When As2CdCoMgO8 (P1) (under biaxial strain of +1.6% in the (001) plane) is calculated with PBEsol+DMFT, the long-time d-shell moment in the paramagnet (maximum over sites) is 2.893 μB and the highest instantaneous on-site magnetic moment of the d electrons is 2.914 μB.